Task: estimate the MS-PBEl result for RbWCl6 in R-3m (remark: doubtful: it includes the strain energy of another functional's geometry).
Answer: formation energy from the elements -1.06 eV atom⁻¹

Task: estimate the r2SCAN result for CrGeO4 in I41md.
Answer: formation energy from the elements -1.98 eV atom⁻¹

Q: What does GAM give for CoSn2 in I4/mcm (remark: doubtful: it includes the strain energy of another functional's geometry)?
A: The formation energy from the elements is -0.15 eV atom⁻¹.

Q: What does MS0 give for CuSn4 in P4/nbm (remark: doubtful: it includes the strain energy of another functional's geometry)?
A: The formation energy from the elements is 0.00 eV atom⁻¹.

Q: What does HSE06 give for Pb2CdTe3 in P-3m1?
A: The formation energy from the elements is -0.44 eV atom⁻¹.

Q: What does PET-OMat-S (machine-learned potential) give for La2CoGe2 in C2/m?
A: The formation energy from the elements is -0.67 eV atom⁻¹.

Task: estimate the MACE-MPA-0 (machine-learned potential) result for Ti3TaW4 in Cmm2.
Answer: formation energy from the elements -0.02 eV atom⁻¹

Q: What does r2SCAN give for CaSrZnBi2 in Cmc21?
A: The formation energy from the elements is -0.79 eV atom⁻¹.